Q: What does PBEsol ΔSCF on r2SCAN+rVV10 geometries give for a Si atom (bonded to 3 H and Si) of intact adsorbed Si2H6 on bare cubic TaN(100), distorted (coverage 0.65 per nm²) (remark: its lab check passed, but had no case like this; the thin slab distorts; the surface is metastable, as it has a lower form; the slab is probably too thin, so it may be 0.4 eV off; at best metastable, as a reacted form is lower)?
A: The Si 2p3/2 core-level binding energy (CLBE, Fermi-level reference, aligned to one measured peak) is 100.62 eV.

Task: estimate the PBEsol ΔSCF on r2SCAN+rVV10 geometries result for a surface Si atom (bonded to 4 O, and to C of the adsorbate; 1.4 Å below the adsorbate-free surface's top heavy atom) beside intact adsorbed HfCp2Me2 on dried amorphous SiO2, with strained, exposed Si and 1.4 free OH per nm² (coverage 0.69 per nm²) (remark: its lab check passed, but had no case like this; one small patch, and a learned potential made the glass; the surface is metastable, as it has a lower form; partly dissociated, with a bond stretched by over 18%; at best metastable, as a reacted form is lower).
Answer: binding energy Eb of the silicon 2p3/2 level with respect to the vacuum level of the surface without adsorbates (calibrated to one measured line) 108.32 eV and EB(Si 2p3/2) − EB(substrate Si 2p3/2) -0.25 eV

Q: What does PBEsol ΔSCF on r2SCAN+rVV10 geometries give for a surface Si atom (bonded to 3 Si, and to Cl of the adsorbate; 1.3 Å below the adsorbate-free surface's top heavy atom) beside reacted AlMe2Cl (split into CH3AlCl (on Si) and CH3 (on Si)) on bare 2×2 adatom–rest-atom reconstructed (111) face of Si (adsorption density 0.65 nm⁻²) (remark: its lab check passed, but had no case like this; the real surface's full reconstruction is left out; other products may be lower)?
A: The binding energy Eb of the silicon 2p3/2 level with respect to the vacuum level of the surface without adsorbates (calibrated to one measured line) is 105.18 eV and the EB(Si 2p3/2) − EB(substrate Si 2p3/2) is 0.95 eV.

Q: What does HSE06 ΔSCF on r2SCAN+rVV10 geometries give for a Si atom (in Cl3Si; bonded to 3 Cl, and to O of the surface) of the adsorbed product of the step SiCl4 → SiCl3* + Cl* on bare monoclinic HfO2(-111) (coverage 0.76 per nm²) (remark: its lab check passed, but had no case like this; the product may have lower forms)?
A: The binding energy Eb of the silicon 2p3/2 level with respect to the vacuum level of the surface without adsorbates (calibrated to one measured line) is 108.91 eV.

Q: What does PBEsol ΔSCF on r2SCAN+rVV10 geometries give for a Si atom (in BrSi; bonded to Br, and to 4 Mo of the surface) of reacted SiBr4 (split into BrSi (on Mo) and 3 × Br (on Mo)) on bare Mo(110) surface (adsorption density 0.89 nm⁻²) (remark: its lab check passed, but had no case like this; other products may be lower)?
A: The Si 2p3/2 core-level binding energy (CLBE, Fermi-level reference, aligned to one measured peak) is 99.25 eV.

Task: estimate the RPBE ΔSCF on r2SCAN+rVV10 geometries result for a surface Si atom (bonded to 4 Ni and Si, and to Ru of the adsorbate; 0.2 Å above the adsorbate-free surface's top heavy atom; one of 2 alike) beside intact adsorbed RuCp2 on bare NiSi(010), in the setting Pnma, whose b is the shortest axis (coverage 0.89 per nm²) (remark: its lab check passed, but had no case like this; the thin slab distorts; the surface is metastable, as it has a lower form; partly dissociated, with a bond stretched by over 18%).
Answer: Si 2p3/2 core-level binding energy (CLBE, Fermi-level reference, aligned to one measured peak) 99.22 eV and EB(Si 2p3/2) − EB(substrate Si 2p3/2) -0.46 eV

Q: What does PBEsol ΔSCF on r2SCAN+rVV10 geometries give for a Si atom (in Cl5Si2; bonded to 2 Cl and Si, and to 2 O of the surface) of the adsorbed product of the step O-H* + Si2Cl6 → O-Si(SiCl3)Cl2* + HCl (SiCl3 = trichlorosilyl) on hydroxylated (010) face of beta-Ga2O3 bearing 5.8 terminal and 5.8 bridging OH groups per square nanometer (adsorption density 0.73 nm⁻²) (remark: its lab check passed, but had no case like this; the product may have lower forms)?
A: The binding energy Eb of the silicon 2p3/2 level with respect to the vacuum level of the surface without adsorbates (calibrated to one measured line) is 107.16 eV.

Task: estimate the PBEsol ΔSCF on r2SCAN+rVV10 geometries result for a Si atom (in a molecule with no bond to the surface; bonded to 3 H and N) of intact adsorbed SiH3(NiPr2) on bare Ir(111) (coverage 0.98 per nm²) (remark: its lab check passed, but had no case like this; at best metastable, as a reacted form is lower; the hole is probably overscreened in this small cell).
Answer: Si 2p3/2 core-level binding energy (CLBE, Fermi-level reference, aligned to one measured peak) 100.47 eV

Task: estimate the r2SCAN ΔSCF on r2SCAN+rVV10 geometries result for a surface Si atom (bonded to 3 N, and to C of the adsorbate; 0.3 Å below the adsorbate-free surface's top heavy atom) beside intact adsorbed SiMe4 on clean (0001) surface of β-Si3N4 (adsorption density 0.67 nm⁻²) (remark: its lab check passed, but had no case like this; the surface is metastable, as it has a lower form; at best metastable, as a reacted form is lower).
Answer: binding energy Eb of the silicon 2p3/2 level with respect to the vacuum level of the surface without adsorbates (calibrated to one measured line) 106.83 eV, EB(Si 2p3/2) − EB(substrate Si 2p3/2) 0.02 eV, initial-state contribution to the substrate-referenced silicon 2p3/2 binding-energy shift 0.17 eV and ΔBE_final(Si 2p3/2) vs. substrate peak -0.15 eV

Q: What does PBEsol ΔSCF on r2SCAN+rVV10 geometries give for a surface Si atom (bonded to Si and 2 Ge, and to As of the adsorbate; 0.4 Å below the adsorbate-free surface's top heavy atom) beside reacted AsH3 (split into AsH2 (on Si) and H (on Si)) on (100)-oriented Si0.5Ge0.5 with a bare surface (tilted dimers, p(2×2) superstructure) (adsorption density 0.82 nm⁻²) (remark: its lab check passed, but had no case like this; one random arrangement of the alloy; other products may be lower)?
A: The binding energy Eb of the silicon 2p3/2 level with respect to the vacuum level of the surface without adsorbates (calibrated to one measured line) is 104.20 eV and the EB(Si 2p3/2) − EB(substrate Si 2p3/2) is -0.09 eV.

Q: What does r2SCAN ΔSCF on r2SCAN+rVV10 geometries give for a Si atom (in H6NSi2; bonded to 3 H and N; one of 2 alike) of the adsorbed product of the step SiH3(NSi2H6) → SiH3* + NSi2H6* on bare TiN(100) (coverage 0.86 per nm²) (remark: its lab check passed, but had no case like this; the program warned about the relaxation's electronic state; the product may have lower forms)?
A: The Si 2p3/2 core-level binding energy (CLBE, Fermi-level reference, aligned to one measured peak) is 101.75 eV.

Q: What does RPBE ΔSCF on r2SCAN+rVV10 geometries give for a surface Si atom (bonded to 2 Si and 2 Ti, and to C of the adsorbate; level with the adsorbate-free surface's top heavy atom; one of 2 alike) beside reacted CF (split into C (on Si and Ti) and F (on Ti)) on bare C54-TiSi2(001) (coverage 0.64 per nm²) (remark: its lab check passed, but had no case like this; the thin slab distorts; the surface is metastable, as it has a lower form; other products may be lower)?
A: The Si 2p3/2 core-level binding energy (CLBE, Fermi-level reference, aligned to one measured peak) is 99.65 eV and the EB(Si 2p3/2) − EB(substrate Si 2p3/2) is 0.57 eV.

Q: What does PBEsol ΔSCF on r2SCAN+rVV10 geometries give for a Si atom (bonded to H and 3 Cl) of intact adsorbed SiHCl3 on bare Rh(111) surface (adsorption density 1.01 nm⁻²) (remark: its lab check passed, but had no case like this; at best metastable, as a reacted form is lower)?
A: The Si 2p3/2 core-level binding energy (CLBE, Fermi-level reference, aligned to one measured peak) is 102.75 eV.

Task: estimate the RPBE ΔSCF on r2SCAN+rVV10 geometries result for a Si atom (in a molecule with no bond to the surface; bonded to N and 3 C) of intact adsorbed trimethyl(pyrrolidino)silane on Ru(0001) surface with a monolayer of hydrogen adsorbed at fcc hollow sites (adsorption density 0.99 nm⁻²) (remark: its lab check passed, but had no case like this; the hole is probably overscreened in this small cell).
Answer: Si 2p3/2 core-level binding energy (CLBE, Fermi-level reference, aligned to one measured peak) 100.15 eV

Task: estimate the HSE06 ΔSCF on r2SCAN+rVV10 geometries result for a surface Si atom (bonded to O and 2 N, and to C of the adsorbate; 2.0 Å below the adsorbate-free surface's top heavy atom) beside reacted CF2 (inserted into a surface Si-N bond) on amorphous Si2N2O (NH2: 1.7 nm⁻², OH: 3.4 nm⁻², NH: 3.4 nm⁻²) (adsorption density 0.85 nm⁻²) (remark: its lab check passed, but had no case like this; one small patch, and a learned potential made the glass; the surface is metastable, as it has a lower form; other products may be lower).
Answer: binding energy Eb of the silicon 2p3/2 level with respect to the vacuum level of the surface without adsorbates (calibrated to one measured line) 106.72 eV and EB(Si 2p3/2) − EB(substrate Si 2p3/2) 0.02 eV

Q: What does r2SCAN ΔSCF on r2SCAN+rVV10 geometries give for a Si atom (in C4H13N2Si; bonded to H and 2 N, and to O of the surface) of the adsorbed product of the step O-H* + SiH(NMe2)3 → O-SiH(NMe2)2* + HNMe2 on hydroxylated monoclinic ZrO2(-111), with 4.5 bridging OH per nm² (coverage 0.75 per nm²) (remark: its lab check passed, but had no case like this; the product may have lower forms)?
A: The binding energy Eb of the silicon 2p3/2 level with respect to the vacuum level of the surface without adsorbates (calibrated to one measured line) is 106.02 eV.

Task: estimate the HSE06 ΔSCF on r2SCAN+rVV10 geometries result for a Si atom (in SiH3; bonded to 3 H, and to Ge of the surface) of reacted SiH3Cl (split into SiH3 (on Ge) and Cl (on Ge)) on bare Ge(100) p(2×2) surface with tilted dimers (adsorption density 0.78 nm⁻²) (remark: its lab check passed, but had no case like this; other products may be lower).
Answer: binding energy Eb of the silicon 2p3/2 level with respect to the vacuum level of the surface without adsorbates (calibrated to one measured line) 104.88 eV

Task: estimate the HSE06 ΔSCF on r2SCAN+rVV10 geometries result for a Si atom (bonded to N and 3 C) of intact adsorbed SiMe3(NMe2) on La2O3(0001) (hexagonal phase, clean surface) (adsorption density 0.83 nm⁻²) (remark: its lab check passed, but had no case like this; a little less sure, as it converged slowly).
Answer: binding energy Eb of the silicon 2p3/2 level with respect to the vacuum level of the surface without adsorbates (calibrated to one measured line) 105.62 eV

Task: estimate the r2SCAN ΔSCF on r2SCAN+rVV10 geometries result for a Si atom (in Cl5Si2; bonded to 3 Cl and Si) of the adsorbed product of the step O-H* + Si2Cl6 → O-Si(SiCl3)Cl2* + HCl (SiCl3 = trichlorosilyl) on AlN(10-10) fully covered with Al-OH and N-H groups (one OH per top Al, one H per top N) (adsorption density 1.08 nm⁻²) (remark: its lab check passed, but had no case like this; the surface is metastable, as it has a lower form; the product may have lower forms).
Answer: binding energy Eb of the silicon 2p3/2 level with respect to the vacuum level of the surface without adsorbates (calibrated to one measured line) 107.77 eV

Q: What does r2SCAN ΔSCF on r2SCAN+rVV10 geometries give for a surface Si atom (bonded to 3 Co and 2 Si, and to Cl of the adsorbate; level with the adsorbate-free surface's top heavy atom) beside reacted GaCl3 (split into Cl2Ga (on Co and Si) and Cl (on Co and Si)) on uncovered (111) face of CoSi2 with a terminal silicon–cobalt–silicon trilayer (adsorption density 0.91 nm⁻²) (remark: its lab check passed, but had no case like this; other products may be lower)?
A: The Si 2p3/2 core-level binding energy (CLBE, Fermi-level reference, aligned to one measured peak) is 99.67 eV, the EB(Si 2p3/2) − EB(substrate Si 2p3/2) is 0.29 eV, the initial-state contribution to the substrate-referenced silicon 2p3/2 binding-energy shift is 0.33 eV and the ΔBE_final(Si 2p3/2) vs. substrate peak is -0.04 eV.